AuPd5Nb6 (Immm) | DFT-r2SCAN | Nb 4d projected DOS at the Fermi level (states/eV per Nb atom) 0.88 | Pd 4d projected DOS at the Fermi level (states/eV per Pd atom) 0.28 | Au 5d projected DOS at the Fermi level (states/eV per Au atom) 0.14